DFT results

* CdHg2S3 (I-4m2): PET-OMAD-S (machine-learned potential) shear modulus (VRH average) 15.06 GPa, Hill-averaged Young's modulus 41.65 GPa, elastic tensor component C11 85.11 GPa, elastic tensor component C12 38.84 GPa, elastic tensor component C13 54.13 GPa, elastic tensor component C33 68.58 GPa
* TiIrSi2 (Pmc21): GGA-PBEsol atomic volume 14 A^3/atom
* LiScI4 (P2/m): rVV10 calculated band gap Eg 1.4 eV
* TiNb2WP4 (Pmm2): HISS atomic volume 15 A^3/atom